{"compound": "η-trimanganese dinitride(110) slab", "space_group": "No. 139", "system": "4.0 Å slab", "method": "HSEsol", "remark": "not the ground state", "calculated band gap [eV]": 0.00}
{"compound": "Pt4ZnAl3", "space_group": "I4/mmm", "method": "DFT-PBEsol", "volume [Å³ per atom]": 14.2}
{"compound": "URhGa", "space_group": "No. 189", "system": "neutral rhodium monovacancy (VRh) (next to 3 Ga and 6 U), 27-atom supercell, referenced to the pure elements", "method": "SevenNet-0 (machine-learned potential)", "remark": "doubtful", "formation energy [eV]": 0.72}
{"compound": "LiAgCl₂", "space_group": "No. 122", "system": "neutral lithium monovacancy (VLi), supercell of 32 atoms", "method": "r2SCAN+D3(BJ)", "net spin moment of the cell [μB]": 0.999, "largest spin moment on one atom [μB]": 0.132}
{"compound": "Pb₃Sn₂S₂Se₃(112̄0) slab", "space_group": "No. 160", "system": "4.2 Å slab", "method": "DFT-PBEsol", "ionization energy [eV]": 4.68}
{"compound": "Ti₅Ni₇(101̄0) slab", "space_group": "No. 164", "system": "8.2 Å slab", "method": "MEAM (force field)", "surface energy [J/m²]": 2.51}
{"compound": "CsK2Cl3", "space_group": "Immm", "system": "(010) surface, 13.1 Å film", "method": "vdW-DF-C09", "electron affinity [eV]": 0.61}
{"compound": "PtNi₆Ge", "space_group": "No. 187", "system": "neutral interstitial hydrogen atom (Hᵢ), supercell of 24 atoms", "method": "hybrid DFT (HSE06)", "remark": "doubtful: the cells may be in different spin or electronic states, so their differences needn't come from the stated change", "density of states within about 0.4 eV of the Fermi level [states/eV per atom]": 0.317, "spin polarisation near the Fermi level [%]": -25.13, "net spin moment of the cell [μB]": 13.81, "largest spin moment on one atom [μB]": 0.853}
{"compound": "CaTi₂Ir₃", "space_group": "No. 123", "system": "neutral iridium self-interstitial (Irᵢ), supercell of 54 atoms", "method": "hybrid DFT (HSE06)", "remark": "doubtful", "density of states within about 0.4 eV of the Fermi level [states/eV per atom]": 0.330}
{"compound": "Zr₂TaSi₂(100) slab", "space_group": "No. 127", "system": "6.8 Å slab", "method": "hybrid DFT (HSE06)", "density of states within about 0.2 eV of the Fermi level [states/eV per atom]": 0.680}
{"compound": "ScNiZn₃", "space_group": "No. 221", "system": "neutral zinc self-interstitial (Znᵢ), supercell of 30 atoms", "method": "HISS", "density of states within about 0.4 eV of the Fermi level [states/eV per atom]": 0.307}
{"compound": "Sr2Pt3PdAl4", "space_group": "P-4m2", "method": "r2SCAN+D3(BJ)", "density of states within about 0.4 eV of the Fermi level [states/eV per atom]": 0.460}
{"compound": "NaO", "space_group": "P63/mmc", "system": "(11-20) surface, 3.7 Å film", "method": "DFT (r2SCAN)", "ionization energy [eV]": 2.52}
{"compound": "germanium(IV) sulfide (GeS₂)", "space_group": "No. 137", "system": "chromium-for-germanium substitution (CrGe), 1 out of 8", "method": "r2SCAN+SOC", "net spin moment of the cell [μB]": 1.989, "largest spin moment on one atom [μB]": 2.070, "largest orbital moment on one atom, in size [μB]": 0.023}
{"compound": "Hf₂TiN₃(100) slab", "space_group": "No. 11", "system": "10.8 Å slab", "method": "hybrid DFT (HSE06)", "remark": "doubtful: it includes the strain energy of another functional's geometry", "surface energy [J/m²]": 2.52}
{"compound": "B4PAs2Sb", "space_group": "Cm", "system": "Te substituting for As (site 1 of 2), 1 in 12", "method": "PET-OMAD-S (machine-learned potential)", "substitution energy [eV]": 1.48}
{"compound": "Ta₂VCr", "space_group": "No. 123", "method": "LDA (VWN)", "density of states within about 0.4 eV of the Fermi level [states/eV per atom]": 1.335}
{"compound": "HfTaAu(100) slab", "space_group": "No. 129", "system": "5.1 Å slab", "method": "DFT-PBEsol", "work function [eV]": 3.87}
{"compound": "bismuth selenide bromide (BiSeBr)", "system": "neutral bismuth antisite on the bromine site (BiBr) in a sheet, supercell of 36 atoms", "method": "DFT-PBEsol", "remark": "doubtful", "electron affinity [eV]": 5.13}
{"compound": "PtNi₃CuAl₃", "space_group": "No. 99", "system": "silver-for-platinum substitution (AgPt), 1 out of 4", "method": "OFR2", "density of states within about 0.4 eV of the Fermi level [states/eV per atom]": 0.419}
{"compound": "RuPd₅GeSi₂(110) slab", "space_group": "No. 38", "system": "6.9 Å slab", "method": "DFT (r2SCAN)", "mean distance to the nearest neighbour [Å]": 2.367, "distance between the film's outermost nuclei [Å]": 6.315, "shortest distance between two atoms [Å]": 2.232}
{"compound": "WMoS₃Se", "space_group": "No. 31", "method": "vdW-DF3-opt1", "calculated smallest direct gap [eV]": 1.500}
{"compound": "Ba₂LaAg₆", "space_group": "No. 191", "method": "MACE-MPA-0 (machine-learned potential)", "remark": "without LO-TO splitting", "highest zone-center phonon [cm⁻¹]": 139}
{"compound": "Y₂NiGe₃", "space_group": "No. 191", "system": "neutral germanium monovacancy (VGe), 24-atom supercell, referenced to the pure elements", "method": "SevenNet-l3i5 (machine-learned potential)", "formation energy [eV]": 1.15}